{"compound": "orthorhombic LiCdNp2O8", "space_group": "Cmm2", "method": "r²SCAN+U", "formation energy per atom [eV/atom]": -2.43}
{"compound": "SrNiSi", "space_group": "Pnma", "method": "r²SCAN", "formation energy per atom [eV/atom]": -0.54}
{"compound": "rhombohedral TiAgB", "space_group": "R-3m", "method": "r²SCAN", "formation energy per atom [eV/atom]": -0.51}
{"compound": "monoclinic Sc6CSe3S2", "space_group": "C2/m", "method": "r²SCAN", "formation energy per atom [eV/atom]": -1.82}
{"compound": "tetragonal V3Cr2Ni", "space_group": "P4/mmm", "method": "r²SCAN", "formation energy per atom [eV/atom]": -0.04}
{"compound": "hexagonal Mn3SnGe2", "space_group": "P6/mmm", "method": "r²SCAN", "formation energy per atom [eV/atom]": -0.07}
{"compound": "Li2Tl3NpF9", "space_group": "P-3m1", "method": "r²SCAN", "formation energy per atom [eV/atom]": -2.90}
{"compound": "rhombohedral Ag7RhF12", "space_group": "R-3", "method": "r²SCAN", "formation energy per atom [eV/atom]": -1.30}
{"compound": "Ba3LaRh2O9", "space_group": "P-3m1", "method": "r²SCAN", "formation energy per atom [eV/atom]": -2.26}
{"compound": "monoclinic Ag7Se3S", "space_group": "Cm", "method": "r²SCAN", "formation energy per atom [eV/atom]": -0.08}
{"compound": "triclinic CsCoF4", "space_group": "P-1", "method": "r²SCAN+U", "formation energy per atom [eV/atom]": -2.51}
{"compound": "tetragonal Y2CoGaC", "space_group": "P4/mmm", "method": "r²SCAN", "formation energy per atom [eV/atom]": -0.47}
{"compound": "orthorhombic YCo6Sn6", "space_group": "Immm", "method": "r²SCAN", "formation energy per atom [eV/atom]": -0.04}
{"compound": "monoclinic Ac2CoSnO6", "space_group": "C2/m", "method": "r²SCAN+U", "formation energy per atom [eV/atom]": -2.78}
{"compound": "MoO(AsF6)F3", "space_group": "P21/c", "method": "r²SCAN+rVV10", "formation energy per atom [eV/atom]": -2.45}
{"compound": "monoclinic Cs2SiPo3", "space_group": "C2/m", "method": "r²SCAN+rVV10", "formation energy per atom [eV/atom]": -0.63}
{"compound": "C15H16AlN3O", "space_group": "P-1", "method": "r²SCAN+rVV10", "formation energy per atom [eV/atom]": -0.11}
{"compound": "trigonal Mg2Rh3Ge", "space_group": "P-3m1", "method": "r²SCAN", "formation energy per atom [eV/atom]": -0.66}
{"compound": "rhombohedral KMg3(CO3)4", "space_group": "R32", "method": "r²SCAN", "formation energy per atom [eV/atom]": -2.01}
{"compound": "orthorhombic Fr2LiVS4", "space_group": "Fddd", "method": "r²SCAN+rVV10", "formation energy per atom [eV/atom]": -1.39}
{"compound": "LaAg4In8", "space_group": "I4/mmm", "method": "r²SCAN", "formation energy per atom [eV/atom]": -0.20}
{"compound": "monoclinic Cs2NdInCl6", "space_group": "P21/c", "method": "r²SCAN+rVV10", "formation energy per atom [eV/atom]": -2.23}
{"compound": "monoclinic C14H8N2O4", "space_group": "Pc", "method": "r²SCAN+rVV10", "formation energy per atom [eV/atom]": -0.26}
{"compound": "tetragonal W2Ga5", "space_group": "P4/mbm", "method": "r²SCAN", "formation energy per atom [eV/atom]": 0.04}
{"compound": "cubic K4ZnPu3O12", "space_group": "Im-3m", "method": "r²SCAN", "formation energy per atom [eV/atom]": -2.42}
{"compound": "adamite-type cobalt hydroxyphosphate", "method": "r²SCAN+U", "formation energy per atom [eV/atom]": -1.82}
{"compound": "tetragonal Mn2FeIr", "space_group": "I4/mmm", "method": "r²SCAN", "formation energy per atom [eV/atom]": -0.23}
{"compound": "orthorhombic Y3FeO6", "space_group": "Cmc21", "method": "r²SCAN+U", "formation energy per atom [eV/atom]": -3.40}
{"compound": "Bi2MgPdO6", "space_group": "P21/c", "method": "r²SCAN", "formation energy per atom [eV/atom]": -1.39}
{"compound": "orthorhombic Cs2MnSnS4", "space_group": "Fddd", "method": "r²SCAN+rVV10", "formation energy per atom [eV/atom]": -1.13}
{"compound": "tetragonal Tm2Au2Sn", "space_group": "P42/mnm", "method": "r²SCAN", "formation energy per atom [eV/atom]": -0.94}
{"compound": "orthorhombic La2Ni3Sn5", "space_group": "Ibam", "method": "r²SCAN", "formation energy per atom [eV/atom]": -0.57}